Simulation summary

| compound | space group | system | functional | remark | result |
|---|---|---|---|---|---|
| tetragonal Ta4Mn5Al | P4/mmm | neutral point defect V_Al, calculated in a cell of 40 atoms | DFT-PBEsol | doubtful | net spin moment of the cell 9.461 μB |
| CaAl2O4 | P21/m | Hg substituting for Al (site 2 of 2), 1 in 16 | DFT (LDA) | - | net spin moment of the cell 1 μB; largest spin moment on one atom 0.249 μB |
| two-layer pseudowollastonite (CaSiO3) | C2/c | point defect Ga_Si (site 1 of 2), 1/6 substitution | DFT-PBEsol | - | net spin moment of the cell 0.932 μB; largest spin moment on one atom 0.149 μB |
| cubic Ba2AuSb | Fm-3m | neutral point defect Au_Sb, calculated in a cell of 32 atoms | GAM | doubtful | net spin moment of the cell 2 μB |
| hexagonal BaNiO3 | P63mc | point defect Se_Ni, 1/6 substitution | PBEsol+SOC | - | net spin moment of the cell 1.998 μB; largest spin moment on one atom 1.388 μB; largest orbital moment on one atom, in size 0.094 μB |
| orthorhombic MgCdZnSe3 | Imm2 | point defect Fe_Zn, 1/5 substitution | DFT-r2SCAN | - | net spin moment of the cell 4 μB; largest spin moment on one atom 3.473 μB |
| GdZnAsO | P4/nmm | neutral Zn-on-As antisite, 32-atom cell | DFT-r2SCAN | doubtful | net spin moment of the cell 56.11 μB; largest spin moment on one atom 6.918 μB |
| LiNbO3-type ZnSnO3 | - | point defect Ag_Sn, 1/8 substitution | DFT-PBEsol | - | net spin moment of the cell 1 μB; largest spin moment on one atom 0.343 μB |
| hexagonal InGaO3 | - | point defect Co_Ga, 1/8 substitution | DFT-PBEsol | - | net spin moment of the cell 4 μB; largest spin moment on one atom 2.810 μB |
| CaCrF5 | C2/c | Lu substituting for Ca, 1 in 4 | DFT-PBEsol | - | net spin moment of the cell 13 μB; largest spin moment on one atom 2.699 μB |
| rhombohedral Ba3W2O9 | R-3c | point defect Lu_Ba, 1/6 substitution | r²SCAN+D3(BJ)-ATM | - | net spin moment of the cell 1 μB; largest spin moment on one atom 0.200 μB |
| tetragonal GeS2 | I-42d | point defect Be_Ge, 1/10 substitution | SOGGA | - | net spin moment of the cell 1.999 μB; largest spin moment on one atom 0.260 μB |